bare TiN(100) surface, F atom (in C5H2F5O2; bonded to C, and to Ti of the surface) of reacted hexafluoroacetylacetone (enol) (split into C5H2F5O2 (on Ti) and F (on Ti)), θ = 0.86 nm⁻²; r2SCAN ΔSCF on r2SCAN+rVV10 geometries (remark: its lab check passed, but had no case like this; other products may be lower); BE(F 1s) relative to the Fermi edge with single-line experimental calibration 688.07 eV
interstitial N2 in a-InGaZnO with In:Ga:Zn = 2:3:1, charge 0, incorporated as molecular N2, both N ends free of metal bonds; DFT-r2SCAN (remark: a learned potential made the glass); N–N bond distance 1.096 angstrom; highest harmonic vibrational frequency of the defect atoms (host fixed) 2374 cm^-1; mean Bader charge on those nitrogen atoms -0.04 e
wet-chemical scission of the aluminum silicate model compound Al(OH)2(H2O)–OSi(OH)3 at its Al–O bond by aqueous H2O2 along a pathway that conserves the O–O bond, 1 M etchant, 3 more waters treated explicitly, bond from the metal to the incoming group forms first; ωB97M-V/C-PCM//B3LYP-D4 (remark: this method missed its lab check; the metal has fewer neighbors than in many solids, so may react far more easily than its film; the metal may hold too few waters; ωB97M-V's barriers on metals are below measured ones; forms with a further bridge, which can be much lower, were left out); Gibbs free energy of activation ΔG‡ at 25 °C for the greatest climb from the reactants or any previously reached minimum 58.6 kJ/mol; log10 of the pseudo-first-order Eyring rate constant per bond in s⁻¹ at 25 °C and 1 mol/L etchant 2.5
asymmetric 61.9° grain boundary (1 -5 5)/(-7 -1 1) (Σ17) in fcc Cu; DFT-r2SCAN; areal excess volume 0.15 angstrom; minimum Cu-Cu distance 2.37 angstrom
wurtzite AlN with Y on 33.3% of the cation sites, stress-free, one quasi-random Al32Y16N48 cell; DFT-PBEsol (remark: the same calculation in r2SCAN+rVV10 missed its lab check); kt^2 15.7 %
a-InGaO (In:Ga = 1:2), O atom (neighbours Ga at 1.86 Å (which has 4 O), Ga at 1.88 Å (5 O), In at 2.14 Å (5 O); 2.71 Å from the defect) at an O vacancy (charge +1; the missing O was bonded to 2 In and 1 Ga; nearest metals Ga at 1.7 Å, In at 2.0 Å, In at 2.3 Å, Ga at 3.4 Å and Ga at 3.4 Å); DFT-r2SCAN (remark: a learned potential made the glass; this form is never the stable one in HSE06); s-orbital spin population in the atom's PAW sphere 0.006 electrons; p-projected spin density integrated over the atomic PAW sphere 0.038 electrons
copper dialuminide in I4/mcm, tetragonal, freestanding NW (wire axis ∥ [110], D = 0.8 nm), modeled as a periodic Al20Cu10 cell of 30 atoms; DFT-r2SCAN; mean change in bond length after relaxation, relative to the as-cut structure -1.7 %; maximum wire width measured from nucleus to nucleus 7.1 angstrom
pair of neutral V and La atoms in vacuum, lab energies for La on stationary V, classical scattering off the repulsive wall of the lowest electronic state found; scalar-relativistic r2SCAN (remark: not checked against measurements); nuclear stopping cross-section εn at an incident energy of 373 eV 630 eV Å²; nuclear stopping cross-section εn at an incident energy of 1118 eV 1200 eV Å²; nuclear stopping cross-section εn at an incident energy of 3727 eV 2150 eV Å²; nuclear stopping cross-section εn at an incident energy of 11180 eV 3390 eV Å²